Computed values

When Fe4Co3Ni (I4/mmm) is calculated with PBE, the enthalpy of formation is -0.02 eV per atom. We ran PBE on LiNb2AgO6 (R32, #155) (remark: doubtful: it includes the strain energy of another functional's geometry) and found that its enthalpy of formation is -2.17 eV per atom. When YCuOTe (Pmm2, #25) is calculated with PBEsol, the enthalpy of formation is -1.48 eV per atom. We ran SevenNet-0 (machine-learned potential) on SrCa6Ge (P4/mmm) and found that its enthalpy of formation is -0.12 eV per atom. When CuAu-type NbIr is calculated with PBE, the enthalpy of formation is -0.54 eV per atom. We ran PBEsol on MgBi2O5 (Cmcm, #63) and found that its enthalpy of formation is -1.44 eV per atom. We ran LDA on Ca2Co2O5 (Pbam, #55) (remark: doubtful: it includes the strain energy of another functional's geometry) and found that its enthalpy of formation is -2.19 eV per atom. When BeCu4O6 (R-3m, #166) is calculated with PBEsol (remark: doubtful: it includes the strain energy of another functional's geometry), the enthalpy of formation is -0.82 eV per atom. We ran WC on fluorite titania (Fm-3m, #225) (remark: doubtful: it includes the strain energy of another functional's geometry) and found that its enthalpy of formation is -2.86 eV per atom. Experiment gives TiO2 (phase not stated) a formation enthalpy of -944.7 kJ/mol (298 K). When ZrTaCo6Al4 (Pmm2, #25) is calculated with r2SCAN (remark: doubtful: it includes the strain energy of another functional's geometry), the enthalpy of formation is -0.42 eV per atom. When AgGaSeTe (P3m1, #156) is calculated with LDA (remark: doubtful: it includes the strain energy of another functional's geometry), the enthalpy of formation is 0.03 eV per atom. We ran PBE on Y6GaAlN8 (P3m1, #156) (remark: doubtful: it includes the strain energy of another functional's geometry) and found that its enthalpy of formation is -1.34 eV per atom. We ran PBEsol on TiSiC2 (P63mc, #186) and found that its enthalpy of formation is -0.09 eV per atom. When SrBaDySbO6 (F-43m, #216) is calculated with PBE, the enthalpy of formation is -2.62 eV per atom. When Ti3AgS3 (P63/mmc, #194) is calculated with PBE (remark: doubtful: it includes the strain energy of another functional's geometry), the enthalpy of formation is -0.83 eV per atom. We ran LDA on ordered Sc0.5Al0.5N (P3m1, #156) (remark: doubtful: it includes the strain energy of another functional's geometry) and found that its enthalpy of formation is -1.83 eV per atom. We ran rSCAN on ordered Si0.25Ge0.75 (P3m1, #156) and found that its enthalpy of formation is 0.03 eV per atom. When ordered NiGe0.25Si0.75 (Pm, #6) is calculated with PBEsol (remark: doubtful: it includes the strain energy of another functional's geometry), the enthalpy of formation is -0.52 eV per atom. When SbNbCl4I4 (Pmmm, #47) is calculated with PBE+D3(BJ), the enthalpy of formation is -0.87 eV per atom. When Cr6Fe11C5 (C2/m, #12) is calculated with PBE, the enthalpy of formation is 0.03 eV per atom. We ran PBE on LaMnAu2 (P4/mmm) (remark: doubtful: it includes the strain energy of another functional's geometry) and found that its enthalpy of formation is -0.34 eV per atom. We ran PBE on Li2SbOF5 (P31, #144) and found that its enthalpy of formation is -2.40 eV per atom. When ScNbGe4 (F222, #22) is calculated with PBE (remark: doubtful: it includes the strain energy of another functional's geometry), the enthalpy of formation is -0.40 eV per atom. When BaHfGe2O7 (Imma) is calculated with PBE (remark: doubtful: it includes the strain energy of another functional's geometry), the enthalpy of formation is -2.23 eV per atom.